DFT results

[r²SCAN+rVV10] Al₃O₃N in the amorphous state, reaction Al-N + NH3 → Al-NH2 + H-N of one molecule with one Al-N bond, at one 1.91 Å bond picked as typical, with the attacked Al bonded to 1 O and 3 N, and the leaving N to 4 Al at angles of 87°, 113° and 114° to the bond, with the molecule beside it, before it reacts (remark: a learned potential made the glass; other bonds change too): distance between the attacked Al and the leaving N = 1.93 Å, distance between the attacked Al and the N of the molecule = 3.79 Å, d(N_molecule–H_transferred) = 1.02 Å, distance between the leaving-group nitrogen and the transferring hydrogen = 3.17 Å
[r²SCAN+rVV10] AlN in the amorphous state, reaction Al-N + H2S → Al-SH + H-N of one molecule with one Al-N bond, at one 1.81 Å bond picked for a low transition state and for a low product, with the attacked Al bonded to 4 N, and the leaving N to 4 Al at angles of 86°, 109° and 126° to the bond, in the product (remark: a learned potential made the glass; other bonds change too; the attacked bond doesn't fully break): distance between the attacked Al and the leaving N = 1.85 Å, distance between the attacked Al and the S of the molecule = 2.35 Å, d(S_molecule–H_transferred) = 2.74 Å, distance between the leaving-group nitrogen and the transferring hydrogen = 1.03 Å